Calculated properties

Compound; Symmetry; Case; Theory; Remark; Result
CsMnO6At; #149; neutral interstitial Li atom, 27-atom cell; HSE06; -; "computed gap between filled and empty levels 0.000 eV; net spin moment of the cell 8 μB; largest spin moment on one atom 2.877 μB"
Ta3VN4; P-6m2; neutral N interstitial, 32-atom cell; r²SCAN+D3(BJ)-ATM; -; computed gap between filled and empty levels 0.000 eV
Ga5Al3N4P4; Pm; S substituting for P (site 2 of 4), 1 in 8; HSE06; -; computed gap between filled and empty levels 0.000 eV
K2MgH4Cr2O10; P-1; Br substituting for O (site 3 of 5), 1 in 20; HSE06; -; "computed gap between filled and empty levels 2.507 eV; net spin moment of the cell 1 μB; largest spin moment on one atom 0.805 μB"
Al6C3N2; R-3m; Cu substituting for Al (next to 3 C), 16.7% Cu; r²SCAN+D3(BJ)-ATM; -; computed gap between filled and empty levels 0.000 eV
Pb4S3Se; #47; neutral Pb interstitial, 32-atom cell; DD-r²SCANH; doubtful: the k-mesh, or the interpolation on it, may be too coarse; computed gap between filled and empty levels 0.119 eV
Hg3Zn5S6Se2; #156; -; PBEsol; -; computed gap between filled and empty levels 0.000 eV
LaAgO; #129; -; PBEsol+U; -; computed gap between filled and empty levels 0.000 eV
HgZn5S4Se2; #156; As substitutional on S (site 1 of 4), 1 in 16; HSE12; -; computed gap between filled and empty levels 0.000 eV
MgCu2P2O8; #1; As substitutional on P (site 2 of 2), 1 in 8; B3LYP; -; "computed gap between filled and empty levels 3.538 eV; net spin moment of the cell 0.000 μB; largest spin moment on one atom 0.774 μB"
Pb7S2Se2Te3; #12; neutral Te monovacancy (site 2 of 2), 42-atom cell; HISS; -; computed gap between filled and empty levels 0.544 eV
γ-germanium nitride; -; Cl substitutional on N, 6.25% Cl; HSE06; -; computed gap between filled and empty levels 0.716 eV
TlCdSbCl6; #149; neutral Cl monovacancy, 27-atom cell; HSE06; -; "computed gap between filled and empty levels 1.899 eV; net spin moment of the cell 1 μB; largest spin moment on one atom 0.581 μB"
Y2VO5; C2/c; -; revM11; -; "computed gap between filled and empty levels 9.426 eV; largest spin moment on one atom 0.923 μB"
Na2MgH4Se2O10; #2; Ca substitutional on Na, 1 in 4; DD-RSH-CAM; -; "computed gap between filled and empty levels 5.077 eV; net spin moment of the cell 1 μB; largest spin moment on one atom 0.496 μB"
SnGe3; #25; neutral Sn monovacancy, 32-atom cell; HSE06; -; computed gap between filled and empty levels 0.000 eV
Si11C; #25; neutral Si monovacancy (site 3 of 7), 48-atom cell; LDA; -; computed gap between filled and empty levels 0.000 eV
CuMoO4-III; P-1; Re substituting for Cu, 1 in 4; HSE06; "not the ground state; doubtful"; "computed gap between filled and empty levels 0.000 eV; net spin moment of the cell 2 μB; largest spin moment on one atom 2.393 μB"
AuTlS2; #127; Si substitutional on Tl, 1 in 8; optB88-vdW; -; computed gap between filled and empty levels 0.000 eV
Ta2VO6; P42/mnm; Ni substituting for V, 1 in 4; r²SCAN+rVV10; not the ground state; computed gap between filled and empty levels 0.000 eV
Ag2BiO3; #34; -; HISS; -; computed gap between filled and empty levels 1.963 eV
cubic antiperovskite Ba3SnO; -; Br substitutional on O, 1 in 8; AM05; -; computed gap between filled and empty levels 0.000 eV
Ba2GaSnP; P-1; neutral H interstitial, 30-atom cell; HSE06; -; computed gap between filled and empty levels 0.000 eV
copper nitride; #221; Cr substitutional on Cu, 8.33% Cr; HSE06; -; "computed gap between filled and empty levels 0.198 eV; net spin moment of the cell 4.999 μB"
HfSn4S3Se7; #156; neutral interstitial H atom, 45-atom cell; r²SCAN-L; -; computed gap between filled and empty levels 0.000 eV
Ca3Bi2Sb; P-31m; neutral Bi vacancy, 36-atom cell; r2SCAN; -; computed gap between filled and empty levels 0.000 eV
Sn3Si4Ge7; #146; As substitutional on Ge (site 2 of 3), 1 in 14; PBEsol; -; computed gap between filled and empty levels 0.000 eV
CdSnPAs; #1; neutral As-on-Cd antisite defect, 32-atom cell; WC; -; computed gap between filled and empty levels 0.000 eV
AgI; P63mc; neutral I vacancy (site 2 of 2), 32-atom cell; DSH; -; computed gap between filled and empty levels 0.000 eV
SrPtO3; #63; neutral O monovacancy (4-fold site), 30-atom cell; r2SCAN; -; computed gap between filled and empty levels 0.000 eV
Zn2SiO4; I-42d; Cr substituting for Zn, 1 in 12; r²SCAN+rVV10; -; computed gap between filled and empty levels 0.645 eV
Gd2CuS2Te2O14; #2; -; DD-RSH-CAM; -; "computed gap between filled and empty levels 6.931 eV; largest spin moment on one atom 6.984 μB"